DFT results

Q: What does r2SCAN give for Si on Hf's site in HfO2 (Pca21) (net spin 1 μB at charge +1 and 0 μB at charge 0) (remark: such values missed their lab check)?
A: The effective phonon frequency ħΩ for charge state +1 in the +1/0 configuration coordinate diagram is 26 meV, the structural relaxation energy of the q = 0 state from the atomic positions of the q = +1 state is 1.55 eV, the Huang–Rhys factor S for relaxation in charge state 0 from the geometry of charge state +1 is 48, the effective phonon frequency ħΩ for charge state 0 in the +1/0 configuration coordinate diagram is 28 meV and the emission FWHM at 0 K for electron capture in charge state +1 is 0.56 eV.

Task: estimate the r2SCAN result for a missing F atom (v(F)) in calcium fluoride (CaF2) (Fm-3m, cubic) (spin magnetic moments of 0 and 1 μB in charge states +1 and 0, respectively) (remark: this method missed its lab check).
Answer: trap level E_t − E_v (0/+) 6.47 eV and trap depth E_c − E_t (0/+) 1.57 eV